- β-Si3N4 (space group P63/m), substitutional P impurity at the N site, Wyckoff position 6h, coordinated by 3 Si at 1.74 Å on average: hybrid DFT (HSE06) (remark: this charge state isn't settled) shortest P–Si separation, defect charge -4 2.15 Å, P displacement from the ideal lattice site, charge state -4 1.98 Å
- zinc-blende GeSi (space group F-43m), interstitial P: DFT (r2SCAN) shortest P–Si separation, defect charge 0 2.18 Å, shortest P–Si separation, defect charge -1 2.12 Å
- 4H-SiC, substitutional P impurity at the C site, substitutional site 2a, coordination number 4 with Si ligands, mean bond length at the site 1.89 Å: DD-RSH-CAM (remark: this charge state isn't settled) shortest P–Si separation, defect charge 0 2.15 Å, P displacement from the ideal lattice site, charge state 0 0.01 Å